First-principles data

Within r2SCAN+rVV10, the etch step (*O)SiF3 + *Si-F → *O-*Si + SiF4(g), where the two that stay were already bonded before the step (SiF4 leaving, with a neighbour's F; once the site has reacted with 1 HF) on amorphous SiO₂ slab carrying 4.1 F atoms per nm² of surface (scission of the 1.61 Å bond at the Si with starting bonds Si-F 1.56, 1.57, 1.57 Å and Si-O 1.61 Å, in-plane cell area 1.45 nm²) (remark: one patch of a glass that a learned potential made; one site of one small amorphous model; the saddle covers only part of the step; the saddle may be that of another motion; the surface is metastable, as it has a lower form; so low a frequency is only rough) is found to have a lower bound on the transition state's imaginary frequency of 57 cm-1. The etch step (*Ge)GeCl3 → *GeCl + GeCl2(g) (GeCl2 leaving; once the site has reacted with 2 HCl) on Ge(111), with one H on each top Ge atom (1.25 nm² cell) was studied in r2SCAN+rVV10 (remark: so low a frequency is only rough), where its lower bound on the transition state's imaginary frequency equals 59 cm-1. Within r2SCAN+rVV10, the etch step F2(g) → F (on the site's neighbour Si) + F (on the site's own Si), with the surface's Si-Si parted (the first reaction of F2 near the Si-Si back bond of (*Si)(*SiH)SiF2; once the site has reacted with 1 HF) on Si(110) surface with each topmost Si atom bonded to one H atom (A_cell = 1.25 nm²) (remark: the saddle may be that of another motion; so low a frequency is only rough) is found to have a lower bound on the transition state's imaginary frequency of 59 cm-1. The etch step *Al + *OH + HCl(g) → *Al-Cl + H2O(g) (HCl turning OH into H2O) on AlN(0001), with OH on three in four of the top Al atoms and H2O on the rest (1.00 nm² cell) was studied in r2SCAN+rVV10 (remark: other bonds change too; the polar slab has an unscreened field; the saddle covers only a later part of the step; the saddle may be that of another motion; the surface is metastable, as it has a lower form; so low a frequency is only rough), where its lower bound on the transition state's imaginary frequency equals 87 cm-1. The reaction ZrCl4 → ZrCl3* + Cl* (dissociative adsorption) on bare β-Si3N4(0001) (A_cell = 1.50 nm²) was studied in r2SCAN+rVV10 (remark: other bonds change too; so low a frequency is only rough), where its lower bound on the transition state's imaginary frequency equals 186 cm-1. Within r2SCAN+rVV10, the etch step (*Br)(*O)(*OH)2AlBr2 → the surface without it + AlBr3(g) (AlBr3 leaving; once the site has reacted with 3 HBr) on clean a-Al₂O₃ surface (at the Al that starts bonded to O at 1.86, O at 1.92, O at 1.96, Br at 2.42, Br at 2.60 and Br at 2.65 Å, whose 1.92 Å bond breaks, whose 1.86 Å bond breaks, whose 1.96 Å bond breaks, 1.11 nm² cell) (remark: one patch of a glass that a learned potential made; the saddle covers only part of the step; the saddle may be that of another motion; so low a frequency is only rough) is found to have a lower bound on the transition state's imaginary frequency of 30 cm-1.